compound	system	method	remark	thermochemical onset at 0 K [eV]
electron-impact polar dissociation of BaI gas to I⁻ + Ba⁺	-	ωB97M-V//ωB97X-D3(BJ)	not checked against measurements; the neutral has a lower form	5.38
gas-phase dissociative ionization e⁻ + TaF4(OtBu) → TaF3(OtBu) + F⁺ + 2 e⁻	-	PBE0-D3(BJ)//ωB97X-D3(BJ)	not checked against measurements	23.38
gas-phase dissociative electron attachment e⁻ + AlMe(SiMe3) → AlMe + SiMe3⁻	-	CCSD(T)//ωB97X-D3(BJ)	not checked against measurements	0.47
the gas-phase dissociative ionization e⁻ + W(C2H4)(CO)5 → W(C2H4)(CO)4⁺ + CO + 2 e⁻	-	ωB97M-V//ωB97X-D3(BJ)	not checked against measurements; far from the other functionals	9.07
gas-phase ion-pair formation e⁻ + SnCl3(dmae) → SnCl2(dmae)⁺ + Cl⁻ + e⁻	dmae: 2-dimethylaminoethoxo	PBE0-D3(BJ)//ωB97X-D3(BJ)	not checked against measurements	6.52
gas-phase dissociative ionization e⁻ + GeCl4(PMe3) → GeCl3(PMe3)⁺ + Cl + 2 e⁻	-	r²SCAN-D4//ωB97X-D3(BJ)	not checked against measurements	8.97
gas-phase reaction e + RuOCl₄ → RuOCl₃ + Cl⁺ + 2e	-	ωB97M-V//ωB97X-D3(BJ)	not checked against measurements	14.38
the gas-phase dissociative ionization e⁻ + IrCl(CO)3 → Ir(CO)3⁺ + Cl + 2 e⁻	-	r²SCAN-D4//ωB97X-D3(BJ)	not checked against measurements	11.87